Calculated properties

compound & symmetry & case & functional & remark & result \\
\hline
Pd on Ru's site in amorphous Ru80P20 & - & mean over sites & r²SCAN & a learned potential made the glass & Bader charge of Pd -0.23 e; volume enclosed by the zero-flux surfaces around Pd 14.6 Å³; atomic magnetic moment of Pd 0 Bohr magnetons; distance between Pd and the closest atom 2.38 Å \\
IrSi & Pnma & Pd migration by the vacancy mechanism, on Ir's site, paired with a vacancy of Ir, axes b < a < c & r²SCAN & - & Bader charge of Pd in the lowest-energy configuration -0.55 e; local magnetic moment on Pd in the most stable configuration 0 Bohr magnetons; relaxation volume in the lowest-energy state -3.1 Å³; shortest Pd-Si distance in the lowest-energy state 2.43 Å; shortest Pd-Ir distance in the lowest-energy state 2.80 Å \\
clean (111) surface of palladium & - & surface Pd atom (bonded to H and 9 Pd; level with the adsorbate-free surface's top heavy atom; one of 3 alike) beside reacted HBr (split into Br (on Pd) and H (on Pd)), surface coverage 0.95 nm⁻² & r2SCAN on r2SCAN+rVV10 geometries & other products may be lower & net Bader charge of the palladium atom in the ground state 0.01 e; Bader charge of Pd with the core hole (hole charge included) 0.19 e; range of initial-state Pd 3d5/2 core-level shifts among like atoms (max − min) 0.10 eV \\